Simulation summary

PET-OMAD-S (machine-learned potential) gives trigonal Ba3 O9 Sn1 Ti2 (space group #164) a bulk modulus B_0 of 161 GPa.

GGA-PBEsol predicts that trigonal Ba3 Hf1 O9 Ti2 (space group #164) has a bulk modulus B_0 of 175 GPa.